Calculated properties

formula & symmetry & system & method & remark & result \\
\hline
BaMgTe2O7 & Ama2 & N substitutional on O (N_O), site 4b at 0.25 0.49 0.96, in the growth that favours it most & r²SCAN with HSE06 band edges & - & defect formation energy ΔHD,q (q = +3, EF = EV) 0.32 eV; defect formation energy ΔHD,q (q = +2, EF = EV) 1.30 eV; defect formation energy ΔHD,q (q = +1, EF = EV) 2.32 eV; defect formation energy ΔHD,q (q = 0, EF = EV) 4.05 eV; defect formation energy ΔHD,q (q = -1, EF = EV) 6.23 eV \\
Na3AsS3 & P213 & Na antisite on the As site (Na_As), in the growth that favours it most & r²SCAN with HSE06 band edges & - & defect formation energy ΔHD,q (q = +2, EF = EV) -0.86 eV; defect formation energy ΔHD,q (q = +1, EF = EV) 0.35 eV; defect formation energy ΔHD,q (q = 0, EF = EV) 1.22 eV; defect formation energy ΔHD,q (q = -1, EF = EV) 2.56 eV; defect formation energy ΔHD,q (q = -2, EF = EV) 4.60 eV \\
BaSrZn2O2Se2 & P3m1 & F substitutional on Se (F_Se), site 1a at 0 0 0.7, in the growth that favours it most & r²SCAN with HSE06 band edges & further charges may be stable & defect formation energy ΔHD,q (q = +1, EF = EV) -0.21 eV; defect formation energy ΔHD,q (q = -1, EF = EV) 4.60 eV \\
ZnO & P63mc & interstitial Li atom (Li_i), in the growth that favours it most & r²SCAN with HSE06 band edges & - & defect formation energy ΔHD,q (q = +1, EF = EV) -1.73 eV; defect formation energy ΔHD,q (q = 0, EF = EV) 0.68 eV \\
Sr4Ta2O9 & P63/m & Ta antisite on the Sr site (Ta_Sr), site 2b at 0 0 0, in the growth that favours it most & r²SCAN with HSE06 band edges & From another starting structure this defect rearranged the whole cell, so a lower form exists, its energies are upper limits, and its levels may be wrong & defect formation energy ΔHD,q (q = -3, EF = EV) 19.91 eV \\
CdZnTe2 & R3m & Zn vacancy defect (Vac_Zn), in the growth that favours it most & r²SCAN+rVV10 with HSE06 band edges & further charges may be stable & defect formation energy ΔHD,q (q = 0, EF = EV) 1.94 eV; defect formation energy ΔHD,q (q = -2, EF = EV) 2.31 eV \\
Ag3NbSe2S2 & Cmm2 & S on Se's site, in the growth that favours it most & r²SCAN+rVV10 with HSE06 band edges & - & defect formation energy ΔHD,q (q = 0, EF = EV) 0.04 eV \\
AgCuCdGeSe4 & I-4 & Ag antisite on the Cd site (Ag_Cd), in the growth that favours it most & r²SCAN+rVV10 with HSE06 band edges & - & defect formation energy ΔHD,q (q = 0, EF = EV) 0.70 eV; defect formation energy ΔHD,q (q = -1, EF = EV) 0.75 eV \\
Te2SO7 & Pmn21 & Ta substitutional on Te (Ta_Te), in the growth that favours it most & r²SCAN+rVV10 with HSE06 band edges & further charges may be stable; The perfect crystal gains by a distortion that a defect or a carrier set off in another calculation, so it is probably unstable at 0 K, and these numbers are for the undistorted form & defect formation energy ΔHD,q (q = +1, EF = EV) -1.75 eV \\
CdGaSbSe & R3m & Se antisite on the Sb site (Se_Sb), in the growth that favours it most & r²SCAN+rVV10 with HSE06 band edges & - & defect formation energy ΔHD,q (q = +1, EF = EV) 0.07 eV; defect formation energy ΔHD,q (q = 0, EF = EV) 1.02 eV \\
CuGa2AsSe2 & I-4m2 & O on As's site, in the growth that favours it most & r²SCAN with HSE06 band edges & - & defect formation energy ΔHD,q (q = -1, EF = EV) 2.73 eV; defect formation energy ΔHD,q (q = -2, EF = EV) 4.60 eV \\
Sr2Sc2(B2O5)(BO3)2 & P-1 & Mg substitutional on Sc (Mg_Sc), in the growth that favours it most & r²SCAN with HSE06 band edges & further charges may be stable & defect formation energy ΔHD,q (q = 0, EF = EV) 1.16 eV; defect formation energy ΔHD,q (q = -1, EF = EV) 2.87 eV \\